Simulation summary

ordered In0.5Ga0.5As [P3m1], Si-on-As substitution (next to 3 Ga and 1 In), site fraction 1/18
functional: DFT (PBE)
cell parameter a: 4.204 angstrom
cell length c: 6.958 angstrom
average of the 4 shortest interatomic distances from the doping site: 2.497 angstrom
per-atom volume change ΔV/V0: -0.407 %